Calculated properties

| Formula | Symmetry | System | Functional | Remark | Result |
|---|---|---|---|---|---|
| alpha-quartz silicon dioxide | - | Sn_Si-Al_Si, net spin 0 μB at charge -1 and 1 μB at charge -2 | DD-r2SCAN + one-dimensional multiphonon theory with HSE06 coupling | the same atoms are lower as another defect; the pair isn't bound at some charges; the repulsion is overstated; such values missed their lab check badly, and real capture can be far faster | σn (direct multiphonon, 300 K, q = -1) 3.8e-18 cm² |
| zinc-blende Si0.5Ge0.5 | - | V_Si-P_Si, an ordered alloy, net spin 1 μB at charge 0 and 2 μB at charge -1 | r2SCAN + one-dimensional multiphonon theory with HSE06 coupling | the spin is unsure; the same atoms are lower as another defect; from an extrapolated curve; other routes probably dominate; such values missed their lab check badly, and real capture can be far faster | σn (direct multiphonon, 300 K, q = 0) 1.1e-21 cm²; σp (direct multiphonon, 300 K, q = -1) 9.2e-20 cm² |
| diamond-cubic germanium | No. 227 | In_Ge-Ga_Ge, net spin 1 μB at charge -1 and 0 μB at charge -2 | DD-r2SCAN + one-dimensional multiphonon theory with HSE06 coupling | the pair isn't bound at some charges; such values missed their lab check badly, and real capture can be far faster | σn (direct multiphonon, 300 K, q = -1) 1.5e-17 cm² |
| β-Si3N4 | P63/m | Al on Si's site next to C on Si's site, net spin 0 μB at charge -1 and 1 μB at charge -2 | r2SCAN + one-dimensional multiphonon theory with HSE06 coupling | the pair isn't bound at some charges; such values missed their lab check badly, and real capture can be far faster | σn (direct multiphonon, 300 K, q = -1) 9.8e-20 cm² |
| α-aluminium oxide | No. 167 | V_O-C_Al, net spin 0 μB at charge +1 and 1 μB at charge 0, in a metastable form at charge 0 | HISS + one-dimensional multiphonon theory with HSE06 coupling | one charge is never the lowest (negative U); from an extrapolated curve; other routes probably dominate; depends on where the coupling is taken; such values missed their lab check badly, and real capture can be far faster | σn (direct multiphonon, 300 K, q = +1) 1.7e-20 cm² |
| wurtzite gallium(III) nitride | No. 186 | V_N-Fe_Ga, net spin 5 μB at charge +3 and 4 μB at charge +2, in a metastable form at charge +2 | HSE06 + one-dimensional multiphonon theory | the carrier moves to other atoms on the way, and a lower barrier may exist; from an extrapolated curve; other routes probably dominate; such values missed their lab check badly, and real capture can be far faster | σn (direct multiphonon, 300 K, q = +3) 6.9e-24 cm²; σn (direct multiphonon, 450 K, q = +3) 7e-23 cm²; direct multiphonon electron capture coefficient at 300 K for the defect in charge state +3 1.8e-16 cm³/s; activation energy of the electron capture cross-section near 300 K, charge state +3 0.12 eV |
| wurtzite aluminum nitride | No. 186 | Co_Al, net spin 4 μB at charge 0 and 3 μB at charge -1 | r2SCAN + one-dimensional multiphonon theory with HSE06 coupling | other routes probably dominate; depends on where the coupling is taken; such values missed their lab check badly, and real capture can be far faster | σp (direct multiphonon, 300 K, q = -1) 2.2e-20 cm² |
| zinc-blende cadmium telluride | - | Sb_Cd, net spin 0 μB at charge +1 and 1 μB at charge 0 | HISS + one-dimensional multiphonon theory with HSE06 coupling | one vibration describes it poorly; other routes probably dominate; such values missed their lab check badly, and real capture can be far faster | σn (direct multiphonon, 300 K, q = +1) 4.1e-15 cm² |
| B1 magnesia | - | Cd_Mg, net spin 1 μB at charge +1 and 0 μB at charge 0 | HISS + one-dimensional multiphonon theory with HSE06 coupling | such values missed their lab check badly, and real capture can be far faster | σp (direct multiphonon, 300 K, q = 0) 1.9e-17 cm² |
| rutile titania | - | Co_Ti, net spin 1 μB at charge 0 and 2 μB at charge -1, in a metastable form at charge -1 | r2SCAN + one-dimensional multiphonon theory with HSE06 coupling | the same atoms are lower as another defect; a lower electronic state was found; depends on the cell's size; such values missed their lab check badly, and real capture can be far faster | σn (direct multiphonon, 300 K, q = 0) 2.4e-17 cm² |
| monoclinic hafnium dioxide | No. 14 | V_O-V_Hf, on the O site with 3 Hf neighbours at a mean 2.08 Å, net spin 0 μB at charge -2 and 1 μB at charge -3, in a metastable form at charge -2 | DD-r2SCAN + one-dimensional multiphonon theory with HSE06 coupling | such values missed their lab check badly, and real capture can be far faster | σn (direct multiphonon, 300 K, q = -2) 9.8e-19 cm² |
| 3C-gallium(III) phosphide | - | Ni_Ga, net spin 3 μB at charge 0 and 2 μB at charge -1 | r2SCAN + one-dimensional multiphonon theory with HSE06 coupling | from an extrapolated curve; such values missed their lab check badly, and real capture can be far faster | σp (direct multiphonon, 300 K, q = -1) 5.1e-16 cm² |
| ordered Hf0.5Zr0.5O2 | No. 7 | Al_Zr, net spin 1 μB at charge 0 and 0 μB at charge -1 | HSE06 + one-dimensional multiphonon theory | the same atoms are lower as another defect; the host also self-traps holes; from an extrapolated curve; near or past the s-wave limit, so it only shows fast capture; such values missed their lab check badly, and real capture can be far faster | σp (direct multiphonon, 300 K, q = -1) 1.4e-13 cm²; σp (direct multiphonon, 150 K, q = -1) 2.9e-13 cm²; σp (direct multiphonon, 450 K, q = -1) 8.9e-14 cm²; nonradiative hole capture coefficient at 300 K, direct multiphonon emission, for a centre initially in charge state -1 1e-06 cm³/s; Ea(σp) near 300 K, q = -1 before capture -0.03 eV |
| 4H-silicon carbide | No. 186 | H_i-As_Si, on the hexagonal site of Si, net spin 0 μB at charge +2 and 1 μB at charge +1, in a metastable form at charge +1 | DD-r2SCAN + one-dimensional multiphonon theory with HSE06 coupling | one charge is never the lowest (negative U); the pair isn't bound at some charges; one vibration describes it poorly; from an extrapolated curve; near or past the s-wave limit, so it only shows fast capture; such values missed their lab check badly, and real capture can be far faster | σn (direct multiphonon, 300 K, q = +2) 1.4e-13 cm² |
| diamond cubic silicon | - | Li_i-Au_Si, net spin 3 μB at charge +1 and 2 μB at charge 0 | r2SCAN + one-dimensional multiphonon theory with HSE06 coupling | the spin is unsure; a lower electronic state was found; from an extrapolated curve; such values missed their lab check badly, and real capture can be far faster | σp (direct multiphonon, 300 K, q = 0) 1.8e-14 cm² |
| zinc-blende ZnS | No. 216 | Ni_Zn, net spin 2 μB at charge 0 and 1 μB at charge -1 | HSE06 + one-dimensional multiphonon theory | other routes probably dominate; such values missed their lab check badly, and real capture can be far faster | σn (direct multiphonon, 300 K, q = 0) 9.4e-24 cm²; σn (direct multiphonon, 450 K, q = 0) 2.9e-22 cm²; direct multiphonon electron capture coefficient at 300 K for the defect in charge state 0 2.5e-16 cm³/s; activation energy of the electron capture cross-section near 300 K, charge state 0 0.21 eV |